[optB88-vdW] VNi2Al (Fm-3m), Cu substituting for Ni, 1 in 16 (remark: doubtful: it includes the strain energy of another functional's geometry): substitutional energy = 0.65 eV
[PET-OMat-S (machine-learned potential)] Co4PdSe8 (I-4m2), Al substituting for Co, 1 in 8: substitutional energy = -0.74 eV
[GGA-PBEsol] TaSi₂ (tantalum disilicide) (P3₂12, no. 153), point defect Ni_Ta, 1 out of 9: substitutional energy = 2.24 eV
[r²SCAN] Sr-Ga-Al compound SrGa₂Al₆ (P4/mmm, no. 123), point defect Si_Al (site 2 of 3), 1 out of 24 (remark: doubtful): substitutional energy = 0.72 eV
[r²SCAN] LaPdSi (P213), Y substituting for La, 1 in 8: substitutional energy = 0.12 eV
[MS-B86bl] Ti5Si3 (P63/mcm), Sn substituting for Si, 1 in 12 (remark: doubtful: it includes the strain energy of another functional's geometry): substitutional energy = 1.24 eV
[HSE] LaZn₃N₃ (lanthanum zinc nitride) (P6₃/mmc, no. 194), point defect Al_Zn (4-fold site), 1 out of 18 (remark: doubtful: it includes the strain energy of another functional's geometry): substitutional energy = -1.39 eV
[SevenNet-l3i5 (machine-learned potential)] NbSe₂ (niobium(IV) selenide) (P-6m2, no. 187), point defect Ti_Nb (site 3 of 3), 1 out of 12 (remark: doubtful: it includes the strain energy of another functional's geometry): substitutional energy = -0.52 eV